{"formula": "ordered Ba0.5Sr0.5Bi3", "sg": "Fm-3m", "xc": "r2SCAN+rVV10", "enthalpy of formation [eV/atom]": -0.53}
{"formula": "CaHf7S12", "sg": "Cmcm", "xc": "r²SCAN", "enthalpy of formation [eV/atom]": -1.84}